Computed values

A surface Mg atom (bonded to 5 O, and to Br of the adsorbate; 0.1 Å above the adsorbate-free surface's top heavy atom) beside reacted HBr (split into Br (on Mg) and H (on O)) on pristine MgO(100) (θ = 0.71 nm⁻²) was studied in HSE06 ΔSCF on r2SCAN+rVV10 geometries (remark: its lab check passed, but had no case like this; other products may be lower), where its core-level Mg 2p3/2 binding-energy shift (relative to the substrate's own line) equals 0.74 eV.